Simulation summary

crystal & symmetry & case & functional & result & measured \\
\hline
tetragonal Hf₇ZrO₁₆ & P4̄2m & - & r2SCAN meta-GGA & ρ 7.86 g/cm³; ΔE vs. competing phases 36 meV per atom; cohesive energy 7.75 eV per atom & - \\
cubic V₂CrFe & Fm3̄m & - & r2SCAN meta-GGA & ρ 6.85 g/cm³; ΔE vs. competing phases 8 meV per atom; cohesive energy 4.44 eV per atom; DOS(EF) 0.51 per eV per atom & - \\
trigonal Ta₂N & P3̄m1 & spin-unpolarized & r2SCAN meta-GGA & ρ 15.58 g/cm³; cohesive energy 7.81 eV per atom; DOS(EF) 0.375 per eV per atom & Ta2N (P63/mmc): cohesive energy 7.98 eV per atom (atomization enthalpy at 298 K, thermochemical cycle); Ta2N (phase not stated): density 15.46 g/cm³ (300 K) \\
cubic Hf₆ZnAl & Fm3̄m & - & r2SCAN meta-GGA & ρ 12.15 g/cm³; ΔE vs. competing phases 41 meV per atom; cohesive energy 5.62 eV per atom; DOS(EF) 0.85 per eV per atom & - \\
tetragonal Zr₆CuSn₂ & I4/mcm & - & r2SCAN+rVV10 & ρ 7.26 g/cm³; ΔE vs. competing phases 67 meV per atom; cohesive energy 5.59 eV per atom; DOS(EF) 0.95 per eV per atom & - \\
tetragonal Zr₃Te & I4̄ & - & r2SCAN meta-GGA & ρ 7.25 g/cm³; ΔE vs. competing phases -20 meV per atom; cohesive energy 5.41 eV per atom; DOS(EF) 0.70 per eV per atom & - \\
trigonal Ca₄Ag₄Bi₂O₉ & P3̄ & spin-unpolarized & r2SCAN meta-GGA & ρ 6.73 g/cm³; cohesive energy 4.30 eV per atom; DOS(EF) 0.056 per eV per atom & - \\
β-MgPd₃ & - & - & r2SCAN meta-GGA & ρ 9.39 g/cm³; ΔE vs. competing phases 8 meV per atom; cohesive energy 3.97 eV per atom; DOS(EF) 0.91 per eV per atom & - \\
Tl3Cd8In2Te5F11 & P-4m2 & - & r2SCAN+rVV10 & ρ 6.59 g/cm³; ΔE vs. competing phases 73 meV per atom; cohesive energy 3.11 eV per atom & - \\
rhombohedral Ta₈Ni₇B₆ & R3̄ & - & r2SCAN meta-GGA & ρ 12.53 g/cm³; cohesive energy 6.66 eV per atom; DOS(EF) 0.59 per eV per atom & - \\
trigonal TeO₃ & P3̄1c & - & r2SCAN+rVV10 & ρ 6.62 g/cm³; ΔE vs. competing phases 40 meV per atom; cohesive energy 3.74 eV per atom & TeO3 (amorphous, α): density 5.075 g/cm³ (289 K) \\
trigonal ZnSiTeO₆ & P312 & - & r2SCAN meta-GGA & ρ 5.71 g/cm³; ΔE vs. competing phases 65 meV per atom; cohesive energy 4.61 eV per atom & - \\
hexagonal IrAl₃ & P6₃/mmc & - & r2SCAN meta-GGA & ρ 7.42 g/cm³; ΔE vs. competing phases -15 meV per atom; cohesive energy 5.22 eV per atom; DOS(EF) 0.22 per eV per atom & - \\
orthorhombic Zn₄BeSi₂O₈(O₂) & C222₁ & - & r2SCAN meta-GGA & ρ 4.15 g/cm³; ΔE vs. competing phases 135 meV per atom; cohesive energy 4.87 eV per atom & - \\
orthorhombic Ni₃Be₂ZnGe & Cmcm & - & r2SCAN meta-GGA & ρ 7.32 g/cm³; ΔE vs. competing phases 66 meV per atom; cohesive energy 4.13 eV per atom; DOS(EF) 0.46 per eV per atom & - \\
tetragonal YPa₂C₃ & I4₁/amd & - & r2SCAN meta-GGA & ρ 9.80 g/cm³; cohesive energy 7.18 eV per atom; DOS(EF) 0.49 per eV per atom & - \\
orthorhombic MgHf₂InB₄ & Pmm2 & - & r2SCAN meta-GGA & ρ 8.75 g/cm³; cohesive energy 5.83 eV per atom; DOS(EF) 0.276 per eV per atom & - \\
hexagonal TaV₈Zn₃Ga₂C₄ & P6̄m2 & - & r2SCAN meta-GGA & ρ 7.27 g/cm³; ΔE vs. competing phases 57 meV per atom; cohesive energy 5.20 eV per atom; DOS(EF) 0.59 per eV per atom & - \\
hexagonal Tl₂Ga₄O₉ & P6₃/mcm & - & r2SCAN+rVV10 & ρ 8.08 g/cm³; ΔE vs. competing phases 33 meV per atom; cohesive energy 4.51 eV per atom & - \\
trigonal SrNiTeO₆ & P312 & - & r2SCAN+rVV10 & ρ 5.23 g/cm³; ΔE vs. competing phases -45 meV per atom; cohesive energy 4.65 eV per atom & - \\
gamma-Ni & - & spin-unpolarized & r2SCAN meta-GGA & ρ 9.38 g/cm³; cohesive energy 4.53 eV per atom; DOS(EF) 3.422 per eV per atom & Ni (Fm-3m): density 8.9 g/cm³ (fibre), cohesive energy 4.46 eV per atom \\
Hf2ReAl & Fm-3m & - & r2SCAN meta-GGA & ρ 13.14 g/cm³; ΔE vs. competing phases 74 meV per atom; cohesive energy 6.37 eV per atom; DOS(EF) 0.33 per eV per atom & - \\
LaNi3In2 & P6/mmm & - & r2SCAN meta-GGA & ρ 8.37 g/cm³; ΔE vs. competing phases 63 meV per atom; cohesive energy 4.09 eV per atom; DOS(EF) 0.56 per eV per atom & - \\
cubic AcCoSi & P2₁3 & - & r2SCAN meta-GGA & ρ 8.24 g/cm³; ΔE vs. competing phases 32 meV per atom; cohesive energy 4.82 eV per atom; DOS(EF) 0.38 per eV per atom & - \\